{"compound": "PtNb2", "space_group": "I4/mcm", "method": "PBEsol", "C33 [GPa]": 455.0, "C44 [GPa]": 97.26, "intraband plasma frequency ωp (isotropic average) [eV]": 3.530, "intraband plasma frequency ωp (E ∥ ab) [eV]": 3.408, "Drude plasma energy ħω_p along the c axis [eV]": 3.761, "direction-averaged ρλ [10⁻¹⁶ Ω m²]": 12.82}
{"compound": "ZnPt4La", "space_group": "P-6m2", "method": "PBEsol", "C33 [GPa]": 332.4, "C44 [GPa]": 38.65, "intraband plasma frequency ωp (isotropic average) [eV]": 3.931, "intraband plasma frequency ωp (E ∥ ab) [eV]": 3.527, "Drude plasma energy ħω_p along the c axis [eV]": 4.634, "direction-averaged ρλ [10⁻¹⁶ Ω m²]": 13.21}
{"compound": "Ta3AlB8", "space_group": "P6/mmm", "method": "r2SCAN", "C33 [GPa]": 385.0, "C44 [GPa]": 117.1, "Voigt-Reuss-Hill Poisson ratio ν_VRH": 0.243, "vL (polycrystal) [km/s]": 6.935, "shear sound speed (polycrystalline) [km/s]": 4.039, "Debye temperature from elastic constants [K]": 640.9}
{"compound": "HfCu2P2", "space_group": "P-3m1", "method": "PBEsol", "C33 [GPa]": 244.0, "C44 [GPa]": 55.85, "Voigt-Reuss-Hill Poisson ratio ν_VRH": 0.305, "vL (polycrystal) [km/s]": 5.376, "shear sound speed (polycrystalline) [km/s]": 2.847, "Debye temperature from elastic constants [K]": 385.4}
{"compound": "IrAuO2", "space_group": "P6_3/mmc", "method": "PBEsol", "C33 [GPa]": 321.8, "C44 [GPa]": 27.94, "Voigt-Reuss-Hill Poisson ratio ν_VRH": 0.396, "vL (polycrystal) [km/s]": 4.370, "shear sound speed (polycrystalline) [km/s]": 1.813, "Debye temperature from elastic constants [K]": 260.0}
{"compound": "Rh3Ga2Al", "space_group": "P4/mmm", "method": "r2SCAN", "C33 [GPa]": 304.8, "C44 [GPa]": 97.40, "Voigt-Reuss-Hill Poisson ratio ν_VRH": 0.322, "vL (polycrystal) [km/s]": 5.771, "shear sound speed (polycrystalline) [km/s]": 2.955, "Debye temperature from elastic constants [K]": 414.8}
{"compound": "AuY2O2", "space_group": "I4/mmm", "method": "PBEsol", "C33 [GPa]": 145.5, "C44 [GPa]": 17.27, "Voigt-Reuss-Hill Poisson ratio ν_VRH": 0.334, "vL (polycrystal) [km/s]": 4.242, "shear sound speed (polycrystalline) [km/s]": 2.118, "Debye temperature from elastic constants [K]": 273.5}
{"compound": "AlNb4SiN2", "space_group": "P-6m2", "method": "PBEsol", "C33 [GPa]": 341.8, "C44 [GPa]": 151.5, "Voigt-Reuss-Hill Poisson ratio ν_VRH": 0.306, "vL (polycrystal) [km/s]": 6.982, "shear sound speed (polycrystalline) [km/s]": 3.691, "Debye temperature from elastic constants [K]": 516.0}
{"compound": "BaPdO3", "space_group": "P63mc", "method": "PBEsol", "C33 [GPa]": 199.2, "C44 [GPa]": 11.84, "Voigt-Reuss-Hill Poisson ratio ν_VRH": 0.321, "vL (polycrystal) [km/s]": 4.039, "shear sound speed (polycrystalline) [km/s]": 2.072, "Debye temperature from elastic constants [K]": 281.4}
{"compound": "Al3CuNiIr", "space_group": "P4mm", "method": "PBEsol", "C33 [GPa]": 239.3, "C44 [GPa]": 124.7, "Voigt-Reuss-Hill Poisson ratio ν_VRH": 0.281, "vL (polycrystal) [km/s]": 5.901, "shear sound speed (polycrystalline) [km/s]": 3.257, "Debye temperature from elastic constants [K]": 463.7}
{"compound": "BiCaBaBr", "space_group": "R-3m", "method": "PBEsol", "C33 [GPa]": 37.91, "C44 [GPa]": 18.04, "Voigt-Reuss-Hill Poisson ratio ν_VRH": 0.306, "vL (polycrystal) [km/s]": 3.012, "shear sound speed (polycrystalline) [km/s]": 1.593, "Debye temperature from elastic constants [K]": 157.4}
{"compound": "CuLi2AsS4", "space_group": "I-42m", "method": "PBEsol", "C33 [GPa]": 63.63, "C44 [GPa]": 14.80, "Voigt-Reuss-Hill Poisson ratio ν_VRH": 0.330, "vL (polycrystal) [km/s]": 4.876, "shear sound speed (polycrystalline) [km/s]": 2.454, "Debye temperature from elastic constants [K]": 307.9}
{"compound": "TiZrW2N4", "space_group": "P3m1", "method": "PBEsol", "C33 [GPa]": 567.7, "C44 [GPa]": 98.66, "Voigt-Reuss-Hill Poisson ratio ν_VRH": 0.304, "vL (polycrystal) [km/s]": 6.718, "shear sound speed (polycrystalline) [km/s]": 3.567, "Debye temperature from elastic constants [K]": 546.9}
{"compound": "YScO3", "space_group": "R-3", "method": "r2SCAN", "C33 [GPa]": 222.1, "C44 [GPa]": 76.15, "Voigt-Reuss-Hill Poisson ratio ν_VRH": 0.307, "vL (polycrystal) [km/s]": 7.554, "shear sound speed (polycrystalline) [km/s]": 3.984, "Debye temperature from elastic constants [K]": 562.5}
{"compound": "ZrMoCN", "space_group": "P31m", "method": "PBEsol", "C33 [GPa]": 495.6, "C44 [GPa]": 124.7, "Voigt-Reuss-Hill Poisson ratio ν_VRH": 0.313, "vL (polycrystal) [km/s]": 7.332, "shear sound speed (polycrystalline) [km/s]": 3.824, "Debye temperature from elastic constants [K]": 558.3}
{"compound": "V3HfSi2C6", "space_group": "P3m1", "method": "HSE06", "C33 [GPa]": 363.2, "C44 [GPa]": 48.35, "Voigt-Reuss-Hill Poisson ratio ν_VRH": 0.328, "vL (polycrystal) [km/s]": 7.586, "shear sound speed (polycrystalline) [km/s]": 3.840, "Debye temperature from elastic constants [K]": 565.9}
{"compound": "NiPtHf2Ge2", "space_group": "R3m", "method": "CAM-B3LYP", "C33 [GPa]": 300.3, "C44 [GPa]": 79.85, "Voigt-Reuss-Hill Poisson ratio ν_VRH": 0.280, "vL (polycrystal) [km/s]": 4.872, "shear sound speed (polycrystalline) [km/s]": 2.691, "Debye temperature from elastic constants [K]": 340.9}
{"compound": "PdLiKF6", "space_group": "P312", "method": "PBEsol", "C33 [GPa]": 41.02, "C44 [GPa]": 14.72, "Voigt-Reuss-Hill Poisson ratio ν_VRH": 0.298, "vL (polycrystal) [km/s]": 3.753, "shear sound speed (polycrystalline) [km/s]": 2.011, "Debye temperature from elastic constants [K]": 270.0}
{"compound": "InCd2NaS4", "space_group": "I-42m", "method": "PBEsol", "C33 [GPa]": 52.37, "C44 [GPa]": 20.20, "Voigt-Reuss-Hill Poisson ratio ν_VRH": 0.375, "vL (polycrystal) [km/s]": 4.058, "shear sound speed (polycrystalline) [km/s]": 1.814, "Debye temperature from elastic constants [K]": 207.0}
{"compound": "SrMg2F6", "space_group": "P-31m", "method": "vdW-DF3-opt2", "C33 [GPa]": 86.54, "C44 [GPa]": 42.87, "Voigt-Reuss-Hill Poisson ratio ν_VRH": 0.299, "vL (polycrystal) [km/s]": 5.821, "shear sound speed (polycrystalline) [km/s]": 3.117, "Debye temperature from elastic constants [K]": 432.6}
{"compound": "YPdSn", "space_group": "P-62m", "method": "r2SCAN", "C33 [GPa]": 130.6, "C44 [GPa]": 58.67, "Voigt-Reuss-Hill Poisson ratio ν_VRH": 0.302, "vL (polycrystal) [km/s]": 4.543, "shear sound speed (polycrystalline) [km/s]": 2.422, "Debye temperature from elastic constants [K]": 288.7}
{"compound": "Mo2SnS6", "space_group": "P-3m1", "method": "rVV10", "C33 [GPa]": 48.66, "C44 [GPa]": 14.66, "Voigt-Reuss-Hill Poisson ratio ν_VRH": 0.238}
{"compound": "Nb4CSb2P", "space_group": "P-3m1", "method": "PBEsol", "C33 [GPa]": 244.5, "C44 [GPa]": 111.2, "Voigt-Reuss-Hill Poisson ratio ν_VRH": 0.299, "vL (polycrystal) [km/s]": 5.717, "shear sound speed (polycrystalline) [km/s]": 3.059, "Debye temperature from elastic constants [K]": 395.8}
{"compound": "LaTeSe2O", "space_group": "P4/nmm", "method": "r2SCAN", "C33 [GPa]": 92.96, "C44 [GPa]": 19.81, "Voigt-Reuss-Hill Poisson ratio ν_VRH": 0.297, "vL (polycrystal) [km/s]": 4.115, "shear sound speed (polycrystalline) [km/s]": 2.209, "Debye temperature from elastic constants [K]": 254.7}